We ran r2SCAN on tetragonal BaCuAl3 (I4mm) and found that its calculated energy gap is 0.00 eV. When triclinic C15H17N3O3 (P-1) is calculated with r²SCAN+rVV10, the average QTAIM atomic volume of C is 9.1 Å3, the average QTAIM atomic volume of H is 6.5 Å3, the average QTAIM atomic volume of O is 16.0 Å3 and the average QTAIM atomic volume of N is 13.9 Å3.